Simulation summary

At the r²SCAN+rVV10 level, the reaction Si-O + NH3 → Si-NH2 + H-O of one molecule with one Si-O bond in a-Hf2Si2O5N2 (at one 1.59 Å bond picked for a low transition state, with the attacked Si bonded to 3 O and 1 N, and the leaving O to 1 Si and 1 Hf at an angle of 132° to the bond) (remark: barely checked against measurements; a learned potential made the glass; other bonds change too; probably about 0.2 eV too low, to judge by coupled cluster on molecules; the search is unsure in glasses with a metal; the highest of 3 saddles) shows a ΔE‡ (relative to the separated gas molecule and glass) of 0.43 eV. According to r2SCAN, polar orthorhombic (Pca21) HfO2 with Al on 6.25% of the cation sites and W on 3.12% of the cation sites (stress-free, one quasi-random Hf29Al2WO64 cell, uniform polarization reversal through the tetragonal structure) (remark: not checked against measurements; the tetragonal structure is distorted) has a switching barrier E_b of 39.7 meV per formula unit, a ΔE between final and initial polarization states, E_final − E_initial, with dopants kept on their original sites of 9.9 meV per formula unit and a c-axis spontaneous polarization, half the polarization change on switching of 45.5 μC/cm².